Formula & System & Method & Nearest-neighbour distance from the molecule's I to surface W [angstrom] & Maximum relative elongation of the molecule's C–I bonds on adsorption [%] & net Bader charge of the adsorbed molecule [e] \\
\hline
bare W(110) & iodoethane adsorbed, 1.13 nm² cell & r2SCAN+rVV10 & 2.81 & 4 & -0.06 \\